Simulation summary

Br6Cs3In2K [No. 12] | r2SCAN+rVV10 | nearest neighbours (In–Br): 2.98 Å | nearest neighbours (K–Br): 3.17 Å | nearest neighbours (Cs–Br): 3.44 Å
Pt11Zr9 [No. 87] | DFT (r2SCAN) | nearest neighbours (Zr–Pt): 2.74 Å
CsKPtBi2 [Pmma] | r2SCAN+rVV10 | nearest neighbours (Pt–Bi): 2.75 Å | nearest neighbours (K–Pt): 3.13 Å | nearest neighbours (Cs–K): 3.68 Å
Al4AsNi15 [No. 123] | DFT (r2SCAN) | nearest neighbours (Ni–Al): 2.48 Å | nearest neighbours (Ni–As): 2.49 Å | nearest neighbours (Ni–Ni): 2.49 Å
SrCaYBiO6 [P222] | DFT (r2SCAN) | nearest neighbours (Bi–O): 2.08 Å | nearest neighbours (Y–O): 2.21 Å | nearest neighbours (Ca–O): 2.33 Å | nearest neighbours (Sr–O): 2.49 Å
I4Rb2Zn [No. 11] | r2SCAN+rVV10 | nearest neighbours (Zn–I): 2.60 Å | nearest neighbours (Rb–I): 3.60 Å
Fe4SeTe3 [No. 35] | r2SCAN+rVV10 | nearest neighbours (Fe–Se): 2.43 Å | nearest neighbours (Fe–Te): 2.61 Å
AlF5Mn [No. 71] | r2SCAN+U | nearest neighbours (Al–F): 1.78 Å | nearest neighbours (Mn–F): 2.02 Å
Ge2RuY [No. 11] | DFT (r2SCAN) | nearest neighbours (Ru–Ge): 2.35 Å | nearest neighbours (Y–Ge): 2.98 Å
F12K2NaV3 [No. 148] | r2SCAN+U | nearest neighbours (V–F): 1.88 Å | nearest neighbours (Na–F): 2.40 Å | nearest neighbours (K–F): 2.67 Å
CeGaTe2 [No. 11] | r2SCAN+rVV10 | nearest neighbours (Ga–Te): 2.70 Å | nearest neighbours (Ce–Ga): 3.23 Å
BiSc4Te3 [No. 139] | r2SCAN+rVV10 | nearest neighbours (Sc–Te): 2.93 Å | nearest neighbours (Bi–Sc): 2.95 Å
Al2GaSrZn [No. 44] | DFT (r2SCAN) | nearest neighbours (Ga–Al): 2.58 Å | nearest neighbours (Zn–Al): 2.63 Å | nearest neighbours (Sr–Ga): 3.30 Å
FeS12Ti6 [No. 12] | DFT (r2SCAN) | nearest neighbours (Ti–S): 2.40 Å | nearest neighbours (Fe–S): 2.46 Å
C2RhSr [No. 76] | DFT (r2SCAN) | nearest neighbours (C–C): 1.34 Å | nearest neighbours (Rh–C): 2.01 Å | nearest neighbours (Sr–C): 2.83 Å
Cl8Li2MoPb [No. 2] | r2SCAN+U+rVV10 | nearest neighbours (Li–Cl): 2.32 Å | nearest neighbours (Mo–Cl): 2.36 Å | nearest neighbours (Pb–Cl): 2.83 Å